Calculations on BeCs4As2 (R-3m) with GGA-PBEsol (remark: doubtful) yield a mean electronic relative permittivity of 5.252 and a long-wavelength refractive index (mean over directions) of 2.292.

Calculations on SnGeN2 (Ima2) with r²SCAN+D3(BJ) yield a mean electronic relative permittivity of 9.171 and a long-wavelength refractive index (mean over directions) of 3.028.

With GGA-PBEsol, we obtain for Rb2TeSeS4 (P1) a mean electronic relative permittivity of 7.277 and a long-wavelength refractive index (mean over directions) of 2.698.

Calculations on RbLiCuAs (P21/m) with GGA-PBEsol (remark: doubtful) yield a mean electronic relative permittivity of 11.19 and a long-wavelength refractive index (mean over directions) of 3.345.

With HLE16, we obtain for AlGaIn2Se6 (C2/c) (remark: doubtful) a mean electronic relative permittivity of 5.984 and a long-wavelength refractive index (mean over directions) of 2.446.

With GGA-PBEsol, we obtain for Hg2SiGeO6 (R-3) (remark: doubtful) a mean electronic relative permittivity of 5.905 and a long-wavelength refractive index (mean over directions) of 2.430.

With GGA-PBEsol, we obtain for BiCaSbO4 (Cm) a mean electronic relative permittivity of 5.144 and a long-wavelength refractive index (mean over directions) of 2.268.

With r²SCAN, we obtain for Ta2Cd3ZnN6 (C2/m) a mean electronic relative permittivity of 9.941 and a long-wavelength refractive index (mean over directions) of 3.153.